Calculated properties

HfTiTa4 (F-43m) by r2SCAN meta-GGA → DOS near EF (about ±0.2 eV) 2.267 states/eV per atom, direction-averaged ωp 4.038 eV, ⟨ρλ⟩ (orientational average) 7.331 10⁻¹⁶ Ω m²
Ir2Rh2Cu (Cm), at 20 GPa by SG4 → DOS near EF (about ±0.2 eV) 0.895 states/eV per atom
InGaTe (P3m1), +2% uniaxial strain along [0001] by r2SCAN+SOC → DOS near EF (about ±0.2 eV) 0.313 states/eV per atom, average electron speed at the Fermi level 8.564 10⁵ m/s, E_strained − E_unstrained 1.135 meV atom⁻¹, longitudinal stress in uniaxial tension (+) or compression (−) 0.591 GPa
NbCu2 (P6/mmm), external pressure of 12 GPa by rSCAN → DOS near EF (about ±0.2 eV) 0.281 states/eV per atom, average electron speed at the Fermi level 5.621 10⁵ m/s
Ag2CuIn (P4/mmm) by HSE03 → DOS near EF (about ±0.2 eV) 0.237 states/eV per atom, average electron speed at the Fermi level 13.81 10⁵ m/s
ZrSi2 (Cmcm), at 3 GPa by MS-PBEl → DOS near EF (about ±0.2 eV) 0.216 states/eV per atom
HfCoZn (Cmcm) by DFT (PBEsol) → DOS near EF (about ±0.2 eV) 0.534 states/eV per atom
Mg2Rh6C (Fm-3m) by HSE06 hybrid DFT → DOS near EF (about ±0.2 eV) 0.503 states/eV per atom
Hf2CTe (R-3m) by rSCAN → DOS near EF (about ±0.2 eV) 0.310 states/eV per atom, average electron speed at the Fermi level 3.803 10⁵ m/s
CsF2 (I4/mmm), shear strain of +3.6% between the [110] and [001] directions by r2SCAN meta-GGA → DOS near EF (about ±0.2 eV) 0.597 states/eV per atom, average electron speed at the Fermi level 3.909 10⁵ m/s, E_strained − E_unstrained 0.797 meV atom⁻¹, shear component of the stress tensor 0.330 GPa
BaTiMnBi2O (Pmmm) by DFT (PBEsol) (remark: doubtful: it relaxed to a cell whose proportions differ from the given one's by over 8%) → DOS near EF (about ±0.2 eV) 0.461 states/eV per atom, degree of spin polarisation around EF 18.52 %, polycrystalline shear modulus in the Voigt-Reuss-Hill approximation 28.24 GPa, Young's modulus (Voigt–Reuss–Hill average) 73.86 GPa, maximum local spin moment 3.096 μ_B, Poisson's ratio (Voigt–Reuss–Hill average) 0.308
Pt2CuGa (Pmmm) by DFT-LDA → DOS near EF (about ±0.2 eV) 0.253 states/eV per atom, average electron speed at the Fermi level 8.551 10⁵ m/s
Sr2Ca (I4/mmm) by HISS (remark: doubtful: the average over energy may be far from the value at the Fermi level itself, and can even change the other way) → DOS near EF (about ±0.2 eV) 0.954 states/eV per atom
La2RhAuC (P4/mmm) by vdW-DF2 → DOS near EF (about ±0.2 eV) 0.563 states/eV per atom
HfAu4Si (Cmmm), lattice fixed to that of HfAu4Ga by HSE03 → DOS near EF (about ±0.2 eV) 0.175 states/eV per atom
Sn6O (P-31m) by r2SCAN meta-GGA → DOS near EF (about ±0.2 eV) 0.521 states/eV per atom
Sc2Co3Ga (R-3m), +1% uniaxial strain along [1-100] by LDA (VWN) → DOS near EF (about ±0.2 eV) 1.162 states/eV per atom
LuRu2Ga2B (P4/mmm) by HSE06 hybrid DFT → DOS near EF (about ±0.2 eV) 0.214 states/eV per atom
Sc3S (Cmcm) by DFT (PBEsol) → DOS near EF (about ±0.2 eV) 0.937 states/eV per atom, polycrystalline shear modulus in the Voigt-Reuss-Hill approximation 47.61 GPa, Young's modulus (Voigt–Reuss–Hill average) 118.6 GPa, Poisson's ratio (Voigt–Reuss–Hill average) 0.246, speed of sound (longitudinal, polycrystalline) 6.266 km s⁻¹, aggregate shear-wave velocity VS 3.638 km s⁻¹
Ru2GaAl (Fm-3m), lattice fixed to that of Co2GaAl by DFT (PBEsol) → DOS near EF (about ±0.2 eV) 0.658 states/eV per atom, average electron speed at the Fermi level 5.975 10⁵ m/s
BaLaCuO4 (I4mm), +3% biaxial strain in the (001) plane, other dimensions held by LAK → DOS near EF (about ±0.2 eV) 0.257 states/eV per atom
NiCo2Si2 (P3m1), lattice fixed to that of NiCo2Ge2 by HSE03 → DOS near EF (about ±0.2 eV) 0.314 states/eV per atom
TiNbGe (P-62m) by r2SCAN meta-GGA → DOS near EF (about ±0.2 eV) 0.680 states/eV per atom
Nb4Se3S (P-6m2), external pressure of 15 GPa by revTPSS (remark: doubtful: the average over energy may be far from the value at the Fermi level itself, and can even change the other way) → DOS near EF (about ±0.2 eV) 0.496 states/eV per atom
ZrPdNiSi2 (I-4m2) by HISS → DOS near EF (about ±0.2 eV) 0.347 states/eV per atom, polycrystalline shear modulus in the Voigt-Reuss-Hill approximation 79.21 GPa, Young's modulus (Voigt–Reuss–Hill average) 208.2 GPa, C11 252.4 GPa, C12 131.0 GPa, C13 155.6 GPa
SrMgCuGa (R3m) by rVV10 → DOS near EF (about ±0.2 eV) 0.667 states/eV per atom
ZrRuAuZn (Pmmm), lattice fixed to that of ZrRuRhZn by DFT (PBEsol) → DOS near EF (about ±0.2 eV) 0.733 states/eV per atom, average electron speed at the Fermi level 3.339 10⁵ m/s, direction-averaged ωp 4.778 eV, ⟨ρλ⟩ (orientational average) 9.690 10⁻¹⁶ Ω m²
PtCu2 (C2/m) by vdW-DF3-opt2 → DOS near EF (about ±0.2 eV) 0.476 states/eV per atom
TaNbMo2 (C2/m) by r2SCAN meta-GGA → DOS near EF (about ±0.2 eV) 0.689 states/eV per atom, average electron speed at the Fermi level 6.624 10⁵ m/s, direction-averaged ωp 7.831 eV, ⟨ρλ⟩ (orientational average) 6.831 10⁻¹⁶ Ω m²
TaNbPt2 (C2/m) by r2SCAN+SOC → DOS near EF (about ±0.2 eV) 0.761 states/eV per atom
YHfZn4 (P4/mmm), lattice fixed to that of YHfCu4 by mBEEF → DOS near EF (about ±0.2 eV) 0.753 states/eV per atom
ScAu5 (F-43m) by vdW-DF3-opt2 → DOS near EF (about ±0.2 eV) 0.577 states/eV per atom